{"formula": "AgCu3Ni4Co4Al4", "sg": "Immm", "xc": "HSE06", "computed band gap [eV]": 0.00}
{"formula": "Sb2AsS2", "sg": "C2/m", "case": "sheet, 2 layers", "xc": "HISS+SOC", "computed band gap [eV]": 1.42}
{"formula": "AlGaSi2O6", "sg": "P31m", "xc": "M06-2X", "computed band gap [eV]": 7.43}
{"formula": "RuWV", "sg": "P4/nmm", "case": "(100) slab, 4.5 Å film", "xc": "PBEsol", "computed band gap [eV]": 0.00}